Simulation summary

the reactant complex of the gas-phase ligand exchange MoO2(acac)2 + Zn(C2H5)2 → MoO2(C2H5)(acac) + Zn(C2H5)(acac) (singlet; acac: acetylacetonate) was studied in ωB97X-D3(BJ), where its Zn–O distance (bond formed in the reaction) equals 2.58 Å and its Mayer bond order (MBO) of the Zn–O bond created during the reaction equals 0.00.